Rb5Cl3Br2 in Immm, on the lattice of K5Cl3Br2
functional: PBEsol
mean distance to the nearest neighbour: 3.145 Å
mean distance from the Rb site to its 6 nearest neighbours: 3.188 Å

cubic ZnCd<sub>3</sub>O<sub>4</sub> in P-43m, cubic, biaxially strained by +0.5% in the (001) plane
functional: PET-OMat-S+D3(BJ) (machine-learned potential)
volume: 15.4 Å³/atom